Computed values

Q: What does DD-r²SCANH give for tetragonal BaRbAs in P4/nmm?
A: The theoretical smallest direct gap is 1.770 eV.

Task: estimate the HSEsol result for tetragonal Al2Ag2La in I4/mmm.
Answer: theoretical energy band gap 0.0 eV

Task: estimate the revTPSS result for cubic SnSr6O8 in Fm-3m (remark: doubtful: it includes the strain energy of another functional's geometry).
Answer: heat of formation -2.6 eV atom⁻¹

Q: What does DFT-r2SCAN give for rhombohedral ZnCd2BeTe4 in R3m ((0001) in-plane biaxial strain of +3%)?
A: The mean atomic volume is 32 Å3/atom.